Calculated properties

underdense amorphous InGaZnO4 of density 4.75 g/cm³, O atom (bonded to 3 In; 3.04 Å from the defect) at interstitial H (charge -1; as a hydroxyl; nearest metals Zn at 2.6 Å, In at 2.8 Å, In at 2.8 Å, Zn at 2.9 Å and Zn at 3.1 Å) | DFT-r2SCAN (remark: not checked against measurements; a learned potential made the glass; it may ionize in a larger cell; metals trap two of the electrons, and in HSE06 such forms are almost never as stable as charge +1; without the cell's charged background, about 0.2 eV higher per unit of positive charge; with the core hole its sign may differ) | initial-state O 1s binding-energy shift (relative to its element's mean in the defect-free film): -0.58 eV | initial-state O 1s binding-energy shift (relative to the same atom without the defect): -0.17 eV
a-In–Ga–Zn–O with cation ratio In:Ga:Zn = 3:1:1, O atom (bonded to 3 In and 1 Ga; 3.31 Å from the defect) at an O vacancy (charge 0; the missing O was bonded to 2 In and 2 Zn; nearest metals In at 1.8 Å, Zn at 2.0 Å, Zn at 2.1 Å, In at 2.4 Å and Zn at 3.2 Å) | DFT-r2SCAN (remark: not checked against measurements; a learned potential made the glass; with the core hole its sign may differ) | initial-state O 1s binding-energy shift (relative to its element's mean in the defect-free film): 0.21 eV | initial-state O 1s binding-energy shift (relative to the same atom without the defect): 0.07 eV
a-In–Ga–Zn–O with cation ratio In:Ga:Zn = 2:1:1, O atom (bonded to 1 In, 1 Ga and 2 Zn; 3.88 Å from the defect) at an O vacancy holding one H (charge +1; as H on metal; the missing O was bonded to 2 Ga and 1 Zn; nearest metals Ga at 1.9 Å, Zn at 1.9 Å, Ga at 2.4 Å, Ga at 2.4 Å and Ga at 3.4 Å) | DFT-r2SCAN (remark: not checked against measurements; a learned potential made the glass; without the cell's charged background, about 0.2 eV higher per unit of positive charge; with the core hole its sign may differ) | initial-state O 1s binding-energy shift (relative to its element's mean in the defect-free film): 0.08 eV | initial-state O 1s binding-energy shift (relative to the same atom without the defect): 0.03 eV